Simulation summary

## Hf2 S1 Se2 Te1 [P3m1], neutral selenium-on-tellurium antisite defect (SeTe), pure-element reservoirs, 24-atom supercell
RPBE results
remark: doubtful: it includes the strain energy of another functional's geometry
ΔEf: -0.94 eV

## zirconium disulfide (ZrS2), neutral vacancy on the sulfur sublattice (VS) in a sheet, zirconium-rich, 36 atoms/cell
PBEsol results
remark: doubtful: it includes the strain energy of another functional's geometry
ΔEf: 0.48 eV

## C1 Hf1 N2 Ti2 [Cm], neutral vacancy on the carbon sublattice (VC), in-plane strain: -1.5% biaxial, plane: (11-20), cell size: 24 atoms, μi = μi(pure element)
PBEsol results
ΔEf: 1.28 eV

## antiperovskite Y3InC, neutral yttrium-on-indium antisite defect (YIn), pure-element reservoirs, 35-atom supercell
MACE-MPA-0 (machine-learned potential) results
ΔEf: 3.34 eV

## Al2 As3 In2 Sb1 [R3m], neutral vacancy on the antimony sublattice (VSb), pure-element reservoirs, 32-atom supercell
MACE-MPA-0+D3(BJ) (machine-learned potential) results
ΔEf: 0.48 eV

## Ge1 N8 Si5 [I-4], neutral hydrogen interstitial defect (H_i), pure-element reservoirs, 28-atom supercell
SevenNet-0+D3(BJ) (machine-learned potential) results
ΔEf: 0.65 eV

## Pt1 S6 Sn2 [P-3m1], neutral sulfur-on-tin antisite defect (SSn), pure-element reservoirs, 36-atom supercell
rev-vdW-DF2 results
remark: doubtful: it includes the strain energy of another functional's geometry
ΔEf: 2.11 eV

## delafossite AuAlO2 [R-3m], neutral vacancy on the gold sublattice (VAu), pure-element reservoirs, 28-atom supercell
PET-OMat-S (machine-learned potential) results
ΔEf: -0.12 eV